RPBE gives Sn_Al substitution at the Σ3 (111)[1-10] STGB in CsCl-type RuAl (1.62 solute atoms/nm²) (remark: not checked against measurements) a segregation energy from the same sort of site in bulk RuAl (negative if bound) at the most stable site of -0.29 eV.